{"formula": "diamond cubic silicon", "sg": "Fd-3m, no. 227", "case": "point defect Y_{i}, charge +1, spin 1, about C3v symmetry, nucleus: Y with 10 Si at 2.56 to 2.87 Å, part of the defect and with the most spin", "xc": "r2SCAN on HSE06 geometries", "remark": "hardly checked against measurements for such a metal; the ground state is unsure; the orbital term is left out, and may be large; the isotropic part lacks core polarization", "isotropic ⁸⁹Y hyperfine coupling a [MHz]": -1.26, "axial ⁸⁹Y hyperfine coupling b (A∥ = a + 2b) [MHz]": 0.49}
{"formula": "cubic yttria", "case": "point defect N_{O}, charge 0, spin 1/2, about C1 symmetry, nucleus: Y with 5 O at 2.22 to 2.33 Å and 1 N at 2.42 Å, 2.42 Å from the atom with the most spin", "xc": "r2SCAN on HSE06 geometries", "remark": "the isotropic part lacks core polarization", "isotropic ⁸⁹Y hyperfine coupling a [MHz]": -27.1, "axial ⁸⁹Y hyperfine coupling b (A∥ = a + 2b) [MHz]": -8.10}